First-principles data

| Formula | Space group | System | Method | Result | experimental value |
|---|---|---|---|---|---|
| Ta5Li7O16 | P1 | no spin | r2SCAN+U | density 6.39 g/cm³ | - |
| Mg5Li3GeSb3 | R3m | - | DFT-r2SCAN | density 3.41 g/cm³; energy above competing phases 15 meV/atom; cohesive energy 2.67 eV/atom | - |
| KCsS | P4/nmm | - | r2SCAN+rVV10 | density 3.23 g/cm³; energy above competing phases 21 meV/atom; cohesive energy 2.88 eV/atom | - |
| NbTi5C5 | C2/m | - | DFT-r2SCAN | density 5.25 g/cm³; energy above competing phases 32 meV/atom; cohesive energy 7.08 eV/atom; states at Fermi level 0.34 per eV per atom | - |
| Ti2CaN3 | P-3m1 | - | revTPSS | density 4.57 g/cm³; states at Fermi level 0.28 per eV per atom | - |
| BaNi2Sb2 | C2/m | - | DFT-r2SCAN | density 7.13 g/cm³; energy above competing phases -5 meV/atom; cohesive energy 3.89 eV/atom; states at Fermi level 0.65 per eV per atom | - |
| Ag2HgSnSe4 | I-4 | no spin | r2SCAN+rVV10 | density 6.36 g/cm³; cohesive energy 2.92 eV/atom; states at Fermi level 0.003 per eV per atom | Ag2HgSnSe4 (orthorhombic, Pmn21): density 6.523 g/cm³ (calculated from X-ray cell) |
| Hf8N7 | Fm-3m | no spin | DFT-r2SCAN | density 13.70 g/cm³; cohesive energy 7.40 eV/atom; states at Fermi level 0.382 per eV per atom | - |
| Mg2BiN3 | C2/m | no spin | DFT-r2SCAN | density 7.12 g/cm³; cohesive energy 3.50 eV/atom | - |
| Cs2Gd2Sb2Se9 | C2/m | - | r2SCAN+rVV10 | density 5.62 g/cm³; energy above competing phases 0 meV/atom; cohesive energy 3.87 eV/atom | - |
| Ga7ReB8F32 | P1 | - | DFT-r2SCAN | density 3.30 g/cm³; energy above competing phases 158 meV/atom; cohesive energy 4.69 eV/atom | - |
| LiInC2O6 | R-3 | - | DFT-r2SCAN | density 4.05 g/cm³; energy above competing phases -70 meV/atom; cohesive energy 5.38 eV/atom | - |
| Hf36Si17C18Sb | P-6m2 | - | DFT-r2SCAN | density 10.74 g/cm³; energy above competing phases 123 meV/atom; cohesive energy 7.06 eV/atom; states at Fermi level 0.35 per eV per atom | - |
| MoSc6O12 | R-3 | - | DFT-r2SCAN | density 4.31 g/cm³; energy above competing phases 9 meV/atom; cohesive energy 6.86 eV/atom | - |
| Al8Cu4Lu | I4/mmm | - | DFT-r2SCAN | density 5.58 g/cm³; energy above competing phases 3 meV/atom; cohesive energy 4.06 eV/atom; states at Fermi level 0.26 per eV per atom | - |
| CuZrGeAs | P4/nmm | - | DFT-r2SCAN | density 7.54 g/cm³; energy above competing phases 2 meV/atom; cohesive energy 4.75 eV/atom; states at Fermi level 0.14 per eV per atom | - |
| Mo2Sc2C3 | C2/m | - | DFT-r2SCAN | density 5.79 g/cm³; energy above competing phases -65 meV/atom; cohesive energy 6.55 eV/atom; states at Fermi level 0.32 per eV per atom | - |
| Au2OsSc8 | C2/m | - | r2SCANh | density 6.75 g/cm³; energy above competing phases -28 meV/atom | - |
| AlFe14V | Pm-3m | - | DFT-r2SCAN | density 7.54 g/cm³; energy above competing phases 20 meV/atom; cohesive energy 4.67 eV/atom; states at Fermi level 0.53 per eV per atom | - |
| tetradymite-type Bi2Te2Se | R-3m | - | r2SCAN+rVV10 | density 7.52 g/cm³; energy above competing phases -12 meV/atom; cohesive energy 2.88 eV/atom | density 8.08 g/cm³ (kawazulite, calculated from X-ray cell) |
| V3Mg4NaO12 | I-42d | - | r2SCAN+U | density 3.41 g/cm³; energy above competing phases -24 meV/atom | - |
| Sn3O4 | P21/c | - | r2SCAN+rVV10 | density 6.18 g/cm³; energy above competing phases 25 meV/atom; cohesive energy 4.76 eV/atom | - |
| Al6Tc | Cmcm | - | DFT-r2SCAN | density 3.89 g/cm³; energy above competing phases 15 meV/atom; cohesive energy 4.26 eV/atom; states at Fermi level 0.22 per eV per atom | density 3.83 g/cm³ (X-ray) |
| Sr16Ge7O32P | P1 | - | r2SCANh | density 4.89 g/cm³; energy above competing phases 43 meV/atom | - |
| ZnKSb | P6_3/mmc | - | r2SCAN+rVV10 | density 4.12 g/cm³; energy above competing phases -99 meV/atom; cohesive energy 2.30 eV/atom | - |
| La2Ti2O7 | Cmc21 | - | r2SCAN+rVV10 | density 5.85 g/cm³; energy above competing phases 6 meV/atom; cohesive energy 7.17 eV/atom | La2Ti2O7 (monoclinic layered perovskite, P21): density 5.78 g/cm³ (theoretical density from unit cell) |
| AlNb | Cmmm | - | DFT-r2SCAN | density 5.97 g/cm³; energy above competing phases 50 meV/atom; cohesive energy 5.36 eV/atom; states at Fermi level 0.40 per eV per atom | - |
| Ta2HfC | Cmmm | - | r2SCAN+rVV10 | density 14.44 g/cm³; energy above competing phases 85 meV/atom; cohesive energy 8.27 eV/atom; states at Fermi level 0.52 per eV per atom | - |
| Ti8C4O3 | R-3m | - | DFT-r2SCAN | density 5.01 g/cm³; energy above competing phases 11 meV/atom; cohesive energy 6.84 eV/atom; states at Fermi level 0.37 per eV per atom | - |
| Ni2Fe7 | P-3m1 | - | DFT-r2SCAN | density 8.10 g/cm³; energy above competing phases 23 meV/atom; cohesive energy 4.70 eV/atom; states at Fermi level 0.57 per eV per atom | - |
| SnCs2As2 | Ibam | - | r2SCAN+rVV10 | density 4.52 g/cm³; energy above competing phases -42 meV/atom; cohesive energy 2.83 eV/atom | - |
| W2Ca2N5 | C2/m | - | DFT-r2SCAN | density 6.58 g/cm³; energy above competing phases 66 meV/atom; cohesive energy 5.83 eV/atom; states at Fermi level 0.15 per eV per atom | - |